DFT results

first transition state in the aqueous cleavage of the Ti-O bond of Ti(OH)3-OSi(OH)3 (a cluster model of a silicate of Ti) by H3PO4, 3 further explicit waters, etchant at 1 mol/L, a path on which the metal first binds the new group; at this point: Ti-O forms by ωB97M-V/SMD//B3LYP-D4 => WBI of the Ti–O bond to the leaving group 0.94, IAO charge on the central Ti atom 1.54 e, leaving O atom charge (IAO) -0.89 e, Wiberg bond index (WBI) for the incipient Ti–O bond 0.07